{"formula": "SrPdIn₄", "sg": "Cmcm", "case": "r²SCAN geometry, a < c < b setting", "xc": "r2SCAN", "resistivity–mean free path product for transport along a, constant-λ approximation [×10⁻¹⁶ Ω m²]": 12.9, "ρλ along the b axis at constant λ [×10⁻¹⁶ Ω m²]": 22.0, "ρ₀λ product along c (constant mean free path approximation) [×10⁻¹⁶ Ω m²]": 18.6, "ρ0λ from the directionally averaged conductivity in the constant-mean-free-path approximation [×10⁻¹⁶ Ω m²]": 17.0}
{"formula": "osmium digermanide", "sg": "C2/m", "case": "r2SCAN-optimized geometry with lattice parameters b < c < a", "xc": "r²SCAN + spin-orbit coupling", "remark": "its Fermi surface is small, so slight doping could change this greatly; it has a gap, or nearly one, in some functional, so may be no metal", "ρ0λ from the directionally averaged conductivity in the constant-mean-free-path approximation [×10⁻¹⁶ Ω m²]": 256}
{"formula": "Li4RhH4", "sg": "I4/m", "case": "r2SCAN structure", "xc": "HSE06", "resistivity–mean free path product for transport along a, constant-λ approximation [×10⁻¹⁶ Ω m²]": 27.2, "ρ₀λ product along c (constant mean free path approximation) [×10⁻¹⁶ Ω m²]": 14.7, "ρ0λ from the directionally averaged conductivity in the constant-mean-free-path approximation [×10⁻¹⁶ Ω m²]": 21.2}
{"formula": "YMgPd", "sg": "P6̄2m", "case": "structure optimized with r2SCAN", "xc": "r2SCAN", "resistivity–mean free path product for transport along a, constant-λ approximation [×10⁻¹⁶ Ω m²]": 24.4, "ρ₀λ product along c (constant mean free path approximation) [×10⁻¹⁶ Ω m²]": 10.2, "ρ0λ from the directionally averaged conductivity in the constant-mean-free-path approximation [×10⁻¹⁶ Ω m²]": 16.6}
{"formula": "beta-lithium aluminide", "sg": "Fd3̄m", "case": "structure optimized with r2SCAN", "xc": "PBEsol", "resistivity–mean free path product, constant-λ approximation [×10⁻¹⁶ Ω m²]": 30.8}
{"formula": "fcc nickel monohydride", "case": "structure optimized with r2SCAN", "xc": "PBEsol", "resistivity–mean free path product, constant-λ approximation [×10⁻¹⁶ Ω m²]": 6.93}
{"formula": "delta-Ni₂Al₃", "xc": "RPBE", "remark": "not checked against measurements", "resistivity–mean free path product for transport along a, constant-λ approximation [×10⁻¹⁶ Ω m²]": 12.3, "ρ₀λ product along c (constant mean free path approximation) [×10⁻¹⁶ Ω m²]": 19.3, "direction-averaged ρ₀λ product (constant mean free path approximation) [×10⁻¹⁶ Ω m²]": 14.0}
{"formula": "Y₄PtGa₁₂", "sg": "Im3̄m", "case": "structure optimized with r2SCAN", "xc": "LAK", "resistivity–mean free path product, constant-λ approximation [×10⁻¹⁶ Ω m²]": 27.9}
{"formula": "zirconium monophosphide", "sg": "Fm3̄m", "xc": "RPBE", "remark": "not checked against measurements", "resistivity–mean free path product, constant-λ approximation [×10⁻¹⁶ Ω m²]": 9.66}
{"formula": "B1 titanium monocarbide", "xc": "r²SCAN + spin-orbit coupling", "remark": "not checked against measurements", "resistivity–mean free path product, constant-λ approximation [×10⁻¹⁶ Ω m²]": 23.3}
{"formula": "LaRhSn", "sg": "P6̄2m", "case": "structure optimized with r2SCAN", "xc": "r2SCAN", "resistivity–mean free path product for transport along a, constant-λ approximation [×10⁻¹⁶ Ω m²]": 22.2, "ρ₀λ product along c (constant mean free path approximation) [×10⁻¹⁶ Ω m²]": 17.6, "ρ0λ from the directionally averaged conductivity in the constant-mean-free-path approximation [×10⁻¹⁶ Ω m²]": 20.4}
{"formula": "LiRuSn₄", "sg": "I4/mcm", "case": "structure optimized with r2SCAN", "xc": "LAK", "resistivity–mean free path product for transport along a, constant-λ approximation [×10⁻¹⁶ Ω m²]": 30.3, "ρ₀λ product along c (constant mean free path approximation) [×10⁻¹⁶ Ω m²]": 13.5, "ρ0λ from the directionally averaged conductivity in the constant-mean-free-path approximation [×10⁻¹⁶ Ω m²]": 21.4}